| Compound | Symmetry | Case | Functional | Remark | Result |
|---|---|---|---|---|---|
| high-pressure clinoenstatite (MgSiO3) | C2/c | - | rigid-ion Morse (force field) | - | min. optical phonon freq. at Γ (imag. as negative) 102.4 cm-1 |
| monoclinic ScYRb2Se4 | P2/m | +1.2% axial strain in the [001] direction | DD-r²SCANH | - | calculated band gap 3.1 eV |
| BaMgGa | P4/nmm | - | AM05 | - | E_f -0.3 eV per atom |
| orthorhombic V2AlGa3Fe6 | Immm | - | PBEsol | - | mixing enthalpy with respect to Fm-3m Fe2GaAl and Fm-3m Fe2GaV 4.534 meV/atom; Hill-averaged Poisson ratio 0.279; aggregate compressional wave velocity V_P 6.856 km/s; v_t (polycrystal) 3.796 km/s; Debye temperature derived from elastic moduli 560.6 K |
| Ca2AuO2Br | R-3m | - | r2SCAN | without LO-TO splitting | top zone-centre optical mode 604 cm-1 |
| trigonal Ti2CO | P-3m1 | - | PBEsol+DMFT | - | max. long-lived d moment (PM state) 0.298 Bohr magnetons; largest instantaneous d-shell magnetic moment 1.555 Bohr magnetons; quasiparticle mass enhancement factor m*/m_b 1.309 |
| Cs4RbCuO2Te | P4/mmm | - | MACE-MPA-0 (machine-learned potential) | - | incompressibility 20 GPa |
| cubic CoMnCrSi | F-43m | - | WC | doubtful: it includes the strain energy of another functional's geometry | E_f -0.3 eV per atom |
| tetragonal AlYO2S | P4mm | - | LAK | - | E_f -3.1 eV per atom |
| cubic InPd2Zr | Fm-3m | - | PET-OMat-S (machine-learned potential) | - | E_f -0.7 eV per atom |
| cubic CuCo2Nb | Fm-3m | - | LAK | doubtful: a missing or small moment may come from starting with too little spin, or none | average DOS within approximately ±0.2 eV of the Fermi level 0.333 states/eV per atom; mean Fermi velocity ⟨v_F⟩ 2.934 10⁵ m/s |
| cubic In2RhPd | Fm-3m | same cell size and shape as PdNiIn2 | r2SCAN | - | calculated band gap 0.0 eV |
| tetragonal GeSi5 | I-4m2 | under 1 GPa | HSE06 | - | calculated band gap 1.1 eV |
| InAl3N4 | Amm2 | - | TASK | - | calculated min. direct gap 3.115 eV |
| monoclinic Al5P3As2 | C2 | - | r2SCAN | - | min. optical phonon freq. at Γ (imag. as negative) 135.9 cm-1; mean electronic dielectric constant ε_∞ 7.686; mean long-wavelength refractive index 2.772 |
| triclinic In2Zn2Ag2Se5S | P1 | - | HSE06 | doubtful: it includes the strain energy of another functional's geometry | mixing enthalpy with respect to Cm AgZnInS3 and Cm AgZnInSe3 3.682 meV/atom |